| Crystal | Symmetry | Theory | Density of states within about 0.2 eV of the Fermi energy [states/eV per atom] | Mean carrier speed at the Fermi energy [10⁵ m/s] |
|---|---|---|---|---|
| trigonal Au-Ag compound AuAg | P-3m1 | optPBE-vdW | 0.296 | 12.66 |